Simulation summary

| crystal | symmetry | theory | density of states within about 0.2 eV of the Fermi level [states/eV per atom] | spin polarisation near the Fermi level [%] | largest spin moment on one atom [μB] |
|---|---|---|---|---|---|
| rhombohedral intermetallic Pt$_{2}$Co$_{3}$ | R$\bar{3}$m, No. 166 | HISS | 0.261 | -15.68 | 2.437 |